| Compound | Space group | Theory | Result |
|---|---|---|---|
| Mn5Ga2Al | I4/mmm | r2SCAN | Mn 3d contribution to N(EF) in states per eV per Mn atom 0.54; Ga 4s contribution to N(EF) in states per eV per Ga atom 0.010; Ga 4p contribution to N(EF) in states per eV per Ga atom 0.20; Al 3p contribution to N(EF) in states per eV per Al atom 0.38 |
| LaCo2BP | I4mm | r2SCAN | La 5d contribution to N(EF) in states per eV per La atom 0.94; La 4f contribution to N(EF) in states per eV per La atom 0.12; Co 3d contribution to N(EF) in states per eV per Co atom 0.86; B 2p contribution to N(EF) in states per eV per B atom 0.10; P 3p contribution to N(EF) in states per eV per P atom 0.35 |
| monoclinic Ag₃NpS₄ | P2/c | r2SCAN | Ag 4d contribution to N(EF) in states per eV per Ag atom 0.26; Np 6d contribution to N(EF) in states per eV per Np atom 0.054; Np 5f contribution to N(EF) in states per eV per Np atom 0.50; S 3p contribution to N(EF) in states per eV per S atom 0.50 |
| Hf2ZrNi2Rh2As4 | Pm | r2SCAN | Hf 5d contribution to N(EF) in states per eV per Hf atom 0.62; Zr 4d contribution to N(EF) in states per eV per Zr atom 0.81; Ni 3d contribution to N(EF) in states per eV per Ni atom 0.61; Rh 4d contribution to N(EF) in states per eV per Rh atom 1.00; As 4s contribution to N(EF) in states per eV per As atom 0.020; As 4p contribution to N(EF) in states per eV per As atom 0.33 |
| hexagonal BaMnSe₃ | P6₃/mmc | r2SCAN+rVV10 | Ba 5d contribution to N(EF) in states per eV per Ba atom 0.034; Mn 3d contribution to N(EF) in states per eV per Mn atom 0.091; Se 4p contribution to N(EF) in states per eV per Se atom 0.085 |
| orthorhombic Ga₅Pt₂Sr | Immm | r2SCAN | Sr 4d contribution to N(EF) in states per eV per Sr atom 0.19; Pt 5d contribution to N(EF) in states per eV per Pt atom 0.18; Ga 4s contribution to N(EF) in states per eV per Ga atom 0.042; Ga 4p contribution to N(EF) in states per eV per Ga atom 0.23 |
| orthorhombic Al₃Fe₄Ga | Pmmm | r2SCAN | Fe 3d contribution to N(EF) in states per eV per Fe atom 0.33; Ga 4s contribution to N(EF) in states per eV per Ga atom 0.006; Ga 4p contribution to N(EF) in states per eV per Ga atom 0.083; Al 3p contribution to N(EF) in states per eV per Al atom 0.073 |
| rhombohedral Al₃Cu₆Sr₂ | R3̄c | r2SCAN | Sr 4d contribution to N(EF) in states per eV per Sr atom 0.43; Cu 3d contribution to N(EF) in states per eV per Cu atom 0.066; Al 3p contribution to N(EF) in states per eV per Al atom 0.44 |
| Ta4FeGe | P4/mcc | r2SCAN | Ta 5d contribution to N(EF) in states per eV per Ta atom 0.61; Fe 3d contribution to N(EF) in states per eV per Fe atom 0.63; Ge 4s contribution to N(EF) in states per eV per Ge atom 0.014; Ge 4p contribution to N(EF) in states per eV per Ge atom 0.058 |
| tetragonal Al₂CuPd₆ | P4₂/mnm | r2SCAN | Pd 4d contribution to N(EF) in states per eV per Pd atom 0.29; Cu 3d contribution to N(EF) in states per eV per Cu atom 0.20; Al 3p contribution to N(EF) in states per eV per Al atom 0.36 |
| orthorhombic Ni₂O₈PtU | Cmmm | r2SCAN+U | Ni 3d contribution to N(EF) in states per eV per Ni atom 0.12; Pt 5d contribution to N(EF) in states per eV per Pt atom 0.26; U 6d contribution to N(EF) in states per eV per U atom 0.006; U 5f contribution to N(EF) in states per eV per U atom 0.083; O 2p contribution to N(EF) in states per eV per O atom 0.14 |
| La3Ge3Cl2 | C2/m | r2SCAN+rVV10 | La 5d contribution to N(EF) in states per eV per La atom 0.45; La 4f contribution to N(EF) in states per eV per La atom 0.078; Ge 4s contribution to N(EF) in states per eV per Ge atom 0.009; Ge 4p contribution to N(EF) in states per eV per Ge atom 0.14; Cl 3p contribution to N(EF) in states per eV per Cl atom 0.019 |